Calculated properties

Ti2Pd2GaBi (space group I-42d) by GGA-PBEsol -> harmonic average of the effective mass of holes over crystal directions 0.981 m_0, Hill shear modulus 45.28 GPa, modulus of elasticity (Hill average) 121.2 GPa, c11 168.9 GPa, c12 105.1 GPa